Computed values

When Sc3InAl2N6 (Cm) (-1.5% biaxial strain in the (001) plane) is calculated with PBEsol (remark: doubtful), the low-frequency dielectric constant is 34.8. We ran LDA on Mg1 O2 Zn1 (P3m1) (biaxially strained by +0.5% in the (0001) plane) and found that its low-frequency dielectric constant is 7.3. When Ba2 O6 Ti1 Zr1 (I4mm) (using the Pb2ZrTiO6 cell parameters) is calculated with LDA, the low-frequency dielectric constant is 104.2. We ran PBE on orthorhombic ZnSiN2 (Pna21) (-2% biaxial strain in the (010) plane) and found that its low-frequency dielectric constant is 9.7. When Al2 Ga1 In1 N12 Sc8 (P-1) (biaxially strained by -1.5% in the (001) plane) is calculated with PBE (remark: doubtful), the low-frequency dielectric constant is 44.6. When ZrGeO4 (Cmmm) (on the lattice of TiGeO4) is calculated with PBEsol, the low-frequency dielectric constant is 19.2. We ran PBE on Cd1 Mg1 Se2 (P3m1) (remark: doubtful) and found that its low-frequency dielectric constant is 9.0. When tetragonal lithium indium oxide (biaxially strained by +1.2% in the (100) plane) is calculated with PBEsol, the low-frequency dielectric constant is 22.9. When w-boron arsenide is calculated with PBEsol, the low-frequency dielectric constant is 9.8. We ran PBEsol on CuAlTi2O6 (R3) (-1.2% biaxial strain in the (0001) plane) (remark: doubtful) and found that its low-frequency dielectric constant is 26.8. When strontium chloride (P42/mnm) is calculated with PBEsol, the low-frequency dielectric constant is 7.1. Experiment gives SrCl2 (Fm-3m) a static permittivity of 9.19 (298 K). When CdCl2 (R-3m) is calculated with PBE+D3(BJ), the low-frequency dielectric constant is 7.0.